Calculated properties

compound, system, method, remark, electron affinity [eV]
SnCdSe2, sheet, LDA, doubtful, 4.2
tungsten molybdenum selenide WMoSe₄, "two-dimensional crystal, same cell size and shape as WMoS₄", LDA, -, 4.0